We ran r2SCAN+rVV10 on r2SCAN geometries on amorphous CaMgSi2O6 with one added Co atom (charge state +1, EF at midgap, averaged over the lowest-energy site of each cell) (remark: not checked against measurements; a learned potential made the glass; the glass settled further in some cells) and found that its dissolution energy relative to bulk Co is 1.42 eV and its formation energy with μ_Co set to the energy of an isolated Co atom is -3.47 eV. When the reaction SnCl4 → SnCl3* + Cl* on non-crystalline Al2O3 with 7.2 surface OH groups per square nanometer (cell footprint 1.11 nm²) is calculated with r2SCAN+rVV10 (remark: one patch of a glass that a learned potential made; other bonds change too; the slab has a lower form), the dTS(Sn–O) of the bond formed in the reaction is 2.39 Å, the dTS(Cl–Al) of the bond formed in the reaction is 2.16 Å, the dTS(Sn–Cl) of the bond cleaved in the reaction is 3.52 Å and the lower bound for the imaginary normal-mode frequency of the first-order saddle point is 45 cm^-1. When P42/nmc tetragonal ZrO2 containing 6.25% germanium on the metal sites (lattice-matched to the polar phase's (111) plane under -3% biaxial strain, own minimum-energy orientation, cation disorder from a single Zr30Ge2O64 SQS) is calculated with r2SCAN+rVV10 (remark: not checked against measurements; the tetragonal cell is distorted, and is tetragonal only on average), the short lattice constant of the pseudocubic cell is 5.055 Å, the middle pseudocubic lattice parameter is 5.063 Å and the longest pseudocubic axis is 5.249 Å. When solid Ir(C11H18P)(CO) (C11H18P has SMILES CCP(CC)CCc1cc[cH-]c1) (molecular crystal, space group Pna21, 4 formula units per primitive cell, hypothetical packing copied from the Rh analogue) is calculated with r2SCAN+rVV10//rev-vdW-DF2 (remark: the same calculation in rev-vdW-DF2 missed its lab check on differences between like compounds), the energy of sublimation in the static-lattice approximation is 126.2 kJ mol⁻¹ and the subl. enthalpy (298 K, ΔE_static − 2RT approximation) is 121.2 kJ mol⁻¹. When vacancy-mediated Cu diffusion in NiSi [Pnma] (Ni-substitutional, in a pair with V_Ni, axes chosen so that c > a > b, rich limits at Δμi = 0 or zero vacancy formation energy, whichever is reached first, without other compounds) is calculated with PBEsol on r2SCAN geometries (remark: the same calculation in r2SCAN missed its lab check; diffusion in real samples may be far faster), the activation energy for diffusion including vacancy formation in the nickel-rich limit is 4.47 eV and the activation energy for diffusion including vacancy formation in the silicon-rich limit is 3.29 eV. When the reaction Sn(CH3)(OH)2-OSn(OH)2CH3 + HBr (aqueous Sn–O cleavage, tin-oxo resist cluster model) (pathway with the new ligand coordinating to the metal first, 3 additional explicit waters, preformed etchant complex at 1 mol/L) is calculated with PBE0-D3(BJ)/SMD//B3LYP-D4 (remark: this method missed its lab check; no saddle was found, so a constrained structure stands in for it; includes the metal's uptake of water; the metal may hold too few waters; forms with a further bridge, which can be much lower, were left out), the Gibbs energy at 25 °C of the second transition state, where the tin–oxygen bond breaks, referenced to infinitely separated reactants is -15.7 kJ mol⁻¹. We ran CCSD(T)//ωB97X-D3(BJ) on the gas-phase dissociative ionization e⁻ + AuMe(NH3) → Au(NH3) + CH3⁺ + 2 e⁻ (remark: not checked against measurements) and found that its thermochemical threshold at 0 K is 13.19 eV. We ran r2SCAN with HSE06 band edges on Rh on Ge's site in GeSi3 [P-4m2] (an ordered alloy, with the pure elements as reservoirs) (remark: not checked against measurements) and found that its formation energy with the Fermi level at midgap is 0.42 eV and its favoured charge state with the Fermi energy at the middle of the band gap is 1 e. We ran transition-state theory on r2SCAN+rVV10 on one Cu adatom on Cu(100) with substitutional Zr at x = 0.25 in the first atomic layer (remark: not checked against measurements; a lower route may have been missed; the adatom is metastable, as it's lower once it enters or rearranges the surface; the adatom is partly embedded, or the surface buckles under it; the added element's arrangement is assumed) and found that its jump rate per path along the easiest diffusion direction at 25 °C is 72 s⁻¹, its jump rate per path along the easiest diffusion direction at 100 °C is 12000 s⁻¹, its jump rate per path along the easiest diffusion direction at 250 °C is 3.8e+06 s⁻¹ and its jump rate per path along the easiest diffusion direction at 400 °C is 9.5e+07 s⁻¹. We ran rev-vdW-DF2 on the reaction WH2Cp2* + O* → WH2(cyclo[CCHCHCHCH])(Cp)* + OH* on W(110) (remark: this method missed its lab check; the barrier may be far too high, as the path may not begin at the reactant's lowest pose) and found that its reaction barrier referenced to the separately adsorbed reactants is 1.90 eV. We ran r2SCAN+rVV10 on hexagonal wurtzite AlN ((0001) film with εxx = εyy = -3% in the film plane, single domain) (remark: not checked against measurements) and found that its 33 component of the piezoelectric stress tensor e is 1.03 C/m2, its 31 component of the piezoelectric stress tensor e is -0.77 C/m2, its 15 component of the piezoelectric stress tensor e is -0.53 C/m2 and its e31,f is -1.01 C/m2. We ran ωB97M-V/SMD//B3LYP-D4 on Ge-H bond oxidation by H2O2 in water (SiGe cluster model GeH(SiH3)2-H) (concerted oxidation with 3 additional explicit waters, etchant concentration 1 mol L⁻¹) (remark: this method missed its lab check; the change with temperature is unreliable; B3LYP-D4 and ωB97M-V disagree, so the saddle may be misplaced; probably too high, as this functional overestimates saddles with a long O-O bond; ωB97M-V's barriers for Ge and SiGe are far above those from measured etch rates) and found that its largest free energy barrier at 80 °C measured from the reactants or any preceding minimum is 172.8 kJ mol⁻¹ and its log10(k_Eyring/s⁻¹) per bond at 80 °C with 1 mol/L etchant is -12.7. We ran ωB97M-V/SMD//B3LYP-D4 with no outer waters on [MoO3F2(H2O)]2- in aqueous media (distorted coordination octahedron, total spin 0) and found that its E(HOMO) is -9.581 eV, its lowest unoccupied molecular orbital (LUMO) energy (state may be diffuse) is 0.965 eV, its implicit solvation energy is -938.0 kJ mol⁻¹ and its electric dipole moment with respect to the center of mass is 6.00 D. We ran RPBE on r2SCAN+rVV10 geometries on the short-circuited Cu/o-ZrO2/Cu heterostructure (polar Pca2_1 phase, all layers (111)-oriented) (MFM stack with abrupt interfaces, single-domain FE of 6 cation layers, FCC copper strained to the FE lattice, P counted from nonpolar cubic fluorite) (remark: not checked against measurements; the electrode is strained by up to 5.3%) and found that its out-of-plane electric field in the film (negative when opposite to the polarization) is -0.9 MV/cm. When a suspended (110)-oriented film, 0.23 nm in thickness, of Nb [Im-3m] (conduction along [001] at 300 K, thickness of 1 atomic plane) is calculated with RPBE on rescaled r2SCAN geometries (remark: not checked against measurements), the ballistic conductance per unit width G/W is 8.04 G₀/nm, the G_ballistic/A is 2.64 ×10¹⁵ S/m², the ratio of ballistic conductance per cross-sectional area to that of the bulk is 1.39 and the conductivity ratio σ/σ_bulk assuming equal, constant relaxation times is 1.54. We ran r2SCAN+rVV10 on tetrakis(dimethylamido)molybdenum adsorbed on bare (110) face of molybdenum (cell footprint 1.12 nm²) (remark: the adsorbed molecule has a nearly broken bond) and found that its Δμ per cell on adsorption (positive for positive end outward) is 1.07 e Å, its work-function shift on adsorption is -1.78 eV, its zero-point energy (ZPE) contribution to the adsorption energy is 0.03 eV and its entropy change on adsorption (harmonic approximation, 250 °C, 1 bar) is -273 J/(mol K).